First-principles data

r²SCAN predicts that LaNiGe3 (space group I4mm) has a magnitude of the Ni quadrupole coupling constant of 5.93 MHz and a Ni NQR frequency ν_NQR (highest line) of 2.96 MHz.
r2SCAN+rVV10 gives ZnAmCl4 (space group I41/a) a formation energy from the elements of -2.0 eV atom⁻¹.
r²SCAN gives TiNiP2 (space group Pnma) a per-atom electron population of the occupied Ti(3d) states of 3.1, a centre of gravity of the occupied Ti 3d states with respect to the Fermi energy of -2.35 eV, a per-atom electron population of the occupied Ni(3d) states of 8.8, a centre of gravity of the occupied Ni 3d states with respect to the Fermi energy of -2.57 eV, a per-atom electron population of the occupied P(3p) states of 3.7 and a centre of gravity of the occupied P 3p states with respect to the Fermi energy of -4.12 eV.
r2SCAN+rVV10 predicts that C14H21NO4 (space group P-1) has an energy separation between the two highest valence bands of 0.01 eV.
r2SCAN+rVV10 gives C14H10CdN6Zn (space group Cccm) a principal component of the electric field gradient at the cadmium site of -4.63 ×10²¹ V/m², an asymmetry parameter of the electric field gradient at Cd of 0.44, a principal component of the electric field gradient at the zinc site of 0.95 ×10²¹ V/m², an asymmetry parameter of the electric field gradient at Zn of 0.31, a magnitude of the Zn quadrupole coupling constant of 2.81 MHz and a Zn NQR frequency ν_NQR (highest line) of 0.827 MHz.
r²SCAN gives NiCu2 (space group C2/m) a modulus of rigidity (G) of 65.5 GPa, an elastic modulus of 175 GPa, a Poisson's ratio (μ) of 0.34, a D_calc of 9.29 g cm⁻³, a bulk modulus of 181 GPa and a universal anisotropy of 0.38.
r2SCAN+rVV10 predicts that C32H30CoN2O10 (space group P-1) has a 45 component of the elastic stiffness tensor in Voigt notation of -1.6 GPa, a 46 component of the elastic stiffness tensor in Voigt notation of 1.2 GPa and a 56 component of the elastic stiffness tensor in Voigt notation of 0.4 GPa.
HSE06 predicts that Sr2YUO6 (space group P21/c) has a calculated Eg (direct) of 3.96 eV.